Calculations on O at the Σ5 (001) twist grain boundary in fcc Rh (substituting for Rh, 2.77 solute atoms per nm²) with r2SCAN (remark: the solute changed the boundary's structure) yield a minimum O–Rh separation of 1.98 Å, a Bader charge of the O solute of -0.86 e and an expansion normal to the boundary relative to the clean boundary of -0.06 Å.